DFT (r2SCAN) run on Co4 Ge6 Mn1 [I-42m] finished: enthalpy of formation = -0.07 eV atom⁻¹
DFT (r2SCAN) run on Au4 Cu15 Ga1 [P4/mmm] finished: enthalpy of formation = -0.05 eV atom⁻¹
DFT (r2SCAN) run on Ca2NiAlO5 [Ima2] finished: enthalpy of formation = -2.67 eV atom⁻¹
DFT (r2SCAN) run on Ba3 Mn2 O9 Ru1 [R3m] finished: enthalpy of formation = -2.42 eV atom⁻¹
DFT (r2SCAN) run on As1 Cd1 Ge1 P1 Sn1 [P1] finished: enthalpy of formation = -0.05 eV atom⁻¹
hybrid DFT (HSE06) run on C7 S8 Si1 Y16 [P-1] finished: enthalpy of formation = -1.44 eV atom⁻¹
DFT (r2SCAN) run on Cu2 Ga2 Nd1 [I4/mmm] finished: enthalpy of formation = -0.45 eV atom⁻¹
r²SCAN+rVV10 run on Hf2Zr3N4 [C2/m] finished: enthalpy of formation = -1.81 eV atom⁻¹